First-principles data

Formula, Symmetry, Case, Method, Remark, Result, experiment
BaGeF, #166, -, DFT (LDA), -, atomic volume 22.8 Å³ per atom, -
Cu₂Ga₂STe₃, #5, +1% biaxial strain parallel to (001), PET-MAD-S 1.6 (machine-learned potential), -, strain energy Es 1.387 meV/atom; average in-plane stress (σxx + σyy)/2 (tensile > 0) 0.885 GPa, -
indium monosulfide (InS), #12, -, HSE06+D3(BJ), -, highest Gamma-point phonon wavenumber of the calculated cell 323.1 cm-1, -
HfTaIn₄, #123, +2% biaxial strain parallel to (001), rev-vdW-DF2, -, "near-Fermi-level density of states (DOS, window half-width ≈ 0.2 eV) 0.534 states/eV per atom; strain energy Es 9.134 meV/atom; average in-plane stress (σxx + σyy)/2 (tensile > 0) 2.996 GPa", -
Ti3W5, Im-3m, -, DFT (r2SCAN), -, "near-Fermi-level density of states (DOS, window half-width ≈ 0.2 eV) 1.260 states/eV per atom; Voigt–Reuss–Hill shear modulus 60.84 GPa; Young's modulus (Voigt–Reuss–Hill average) 167.7 GPa; stiffness matrix element C11 308.4 GPa; stiffness matrix element C12 190.0 GPa; stiffness matrix element C44 61.95 GPa", -
Ag₅Cu, #123, -, DFT (r2SCAN), -, ΔHf 0.04 eV per atom, -
RuCoPbO₆, #149, under 2 GPa pressure, HSEsol, -, total magnetic moment per atom 0.33 μB/atom, -
cassiterite (stannic oxide), -, -, DFT-PBEsol, without LO-TO splitting, highest Γ-point phonon frequency 733 cm-1, "highest zone-centre phonon = 782 cm⁻¹ (rutile, single crystal, B2g)"
Ag₅H₄F, #12, -, BEEF-vdW, -, calculated electronic band gap 0.00 eV, -
In2Al4Sb3As3, P3m1, -, DFT-PBEsol, -, Voigt–Reuss–Hill shear modulus 25.21 GPa; Young's modulus (Voigt–Reuss–Hill average) 65.54 GPa; stiffness matrix element C11 87.75 GPa; stiffness matrix element C12 40.35 GPa; stiffness matrix element C13 31.26 GPa; stiffness matrix element C33 111.3 GPa, -
Zr2NbCo2, Immm, +1.2% biaxial strain in the (001) plane, DFT (r2SCAN), -, atomic volume 17.0 Å³ per atom, -
Au₃Al, #123, -, DFT (r2SCAN), -, lowest optical phonon frequency at Γ (imaginary shown as negative) 31.78 cm-1, -
LiSi₂P₃, #44, -, rev-vdW-DF2, -, polycrystalline transverse sound velocity 4.056 km s⁻¹; θD from elastic constants 501.6 K, -
MgTlAlSeTe₃, #1, -, DFT-PBEsol, -, atomic volume 31.5 Å³ per atom, -
ScSb3STe5, Pm, -, HSE06+D3(BJ), -, atomic volume 28.6 Å³ per atom, -
Y2AgHgGa4Al2, C222, -, WC, -, calculated electronic band gap 0.00 eV, -
SrMg₂In, #216, -, DFT-PBEsol, without LO-TO splitting, highest Γ-point phonon frequency 194 cm-1, -
MnFeIrSn, #47, -, DFT (r2SCAN), without LO-TO splitting, highest Γ-point phonon frequency 250 cm-1, -
NaKPdC2, P3m1, -, mBJ, -, average electron effective mass 0.40 mₑ, -
langasite-type Ca₃Ga₃Si₂TaO₁₄, -, -, DSH+SOC, -, calculated electronic band gap 7.71 eV, -
NaLuO₂, #194, -, r²SCAN+rVV10+SOC, -, atomic volume 13.0 Å³ per atom, -
Hf2N2Se, P-3m1, -, hybrid DFT (HSE06), -, calculated minimum vertical band gap 2.820 eV, -
HfPt₂Au, #139, -, r²SCAN-L, -, calculated electronic band gap 0.00 eV, -
lithium hexafluorogermanate (Li₂GeF₆), #162, -, DFT (r2SCAN), -, ρ 3.845 g/cm3; average nearest-neighbor distance ⟨dNN⟩ 1.853 Å; lattice constant a 4.796 Å; cell length c 4.348 Å; average distance from the Ge site to its 6 nearest neighbors 1.808 Å, -
K₂RhO₂F, #164, -, optB88-vdW, -, ΔHf -1.92 eV per atom, -
iron(II) pyrophosphate (Fe₂P₂O₇), #12, -, GAM, -, total magnetic moment per atom 0.73 μB/atom, -
AlZr₃, #25, -, PET-OMat-S (machine-learned potential), -, ΔHf -0.17 eV per atom, -
Cs₃Rb₂CuSb₂, #166, strained +4.5% in shear between [0001] and [112̄0], hybrid DFT (HSE06), -, calculated electronic band gap 1.59 eV, -
cobalt monoboride (CoB), #194, keeping the IrB lattice, DFT (LDA), -, "near-Fermi-level density of states (DOS, window half-width ≈ 0.2 eV) 0.322 states/eV per atom; Fermi velocity averaged over the Fermi surface 3.618 10⁵ m/s; maximum spin magnetic moment on a single atom 0.000 μB", -
Sn₄S₅, #87, +2.4% biaxial strain parallel to (110), PET-OMAD-S (machine-learned potential), -, lowest optical phonon frequency at Γ (imaginary shown as negative) 53.99 cm-1, -
WCo, P4/mmm, -, DFT-PBEsol, -, bulk modulus 309 GPa, -
Ba₂AuAs, #225, keeping the Ba₂AuSb lattice, hybrid DFT (HSE06), -, lowest optical phonon frequency at Γ (imaginary shown as negative) 42.75 cm-1, -